Computed values

Q: What does BEEF-vdW give for Al₂CuRh [P4/mmm]?
A: The heat of formation is -0.64 eV/atom.

Q: What does LDA give for Sn₂NiPd [P4mm]?
A: The density of electronic states g(E) within roughly 0.2 eV on either side of the Fermi level is 0.387 states/eV per atom and the ⟨v_F⟩ is 6.047 10⁵ m/s.

Task: estimate the rVV10 result for SnBrI [Pnma].
Answer: theoretical E_gap 2.13 eV

Q: What does MACE-MPA-0 (machine-learned potential) give for Mo₃NbTa₂ [I4/mmm] ((001) biaxial strain, ε = -1.5%)?
A: The energy difference ΔE with respect to the unstrained lattice is 12.99 meV/atom and the average in-plane normal stress (+ tensile, − compressive) is -8.323 GPa.

Q: What does PET-OMat-S (machine-learned potential) give for RhCa₂ [I4/mmm]?
A: The G_VRH is 14.50 GPa, the E_VRH is 36.72 GPa, the energy difference ΔE with respect to the Fm3̄m phase is -57.04 meV/atom, the polycrystalline Poisson's ratio ν (Hill average) is 0.267, the polycrystalline P-wave velocity is 3.509 km/s and the transverse wave speed c_T in a polycrystalline solid is 1.980 km/s.

Task: estimate the r²SCAN result for Ir6InAl [P4/mmm] (remark: without LO-TO splitting).
Answer: highest Γ-point phonon frequency 276 cm-1

Q: What does TASK give for MgZn3Se4 [Cm]?
A: The theoretical smallest direct gap is 3.100 eV.

Q: What does PBEsol give for MnCrHf₂ [Fm3̄m]?
A: The C12 is 100.5 GPa, the C44 is 54.62 GPa, the largest on-site spin moment is 1.842 Bohr magnetons, the polycrystalline Poisson's ratio ν (Hill average) is 0.318, the polycrystalline P-wave velocity is 4.420 km/s and the transverse wave speed c_T in a polycrystalline solid is 2.282 km/s.

Q: What does HSE06 give for TaMo₂Se₂Te₄ [P3m1]?
A: The density of electronic states g(E) within roughly 0.2 eV on either side of the Fermi level is 0.298 states/eV per atom.

Task: estimate the r²SCAN result for Pb₂SSe [P4/mmm].
Answer: heat of formation -0.67 eV/atom

Task: estimate the OFR2 result for ScAs [P6₃/mmc].
Answer: density of electronic states g(E) within roughly 0.2 eV on either side of the Fermi level 0.156 states/eV per atom and ⟨v_F⟩ 4.726 10⁵ m/s

Q: What does AM05 give for MoZnF₆ [R3̄]?
A: The theoretical E_gap is 0.00 eV.